Simulation summary

compound  system  theory  remark  binding energy relative to separate adsorbed clusters of 3 and 3 atoms (positive if bound) [eV]
a 6-atom Co cluster on bare Si(100), with buckled dimers (p(2×2))  lowest form found, unreacted with the surface  r2SCAN+rVV10  this method missed its lab check; an atom lies within the surface; includes a change of depth between the clusters; a larger cell may hold a lower, longer shape; rests on an intact structure that is metastable against reacting with the surface; its magnetic state differs between methods  2.27